Pt$_{2}$Pr (Fd$\bar{3}$m)
functional: rVV10
formation energy per atom: -1.01 eV atom⁻¹